Ba4CuN3 (space group C2/m) / r2SCAN / volume 25.6 Å³ per atom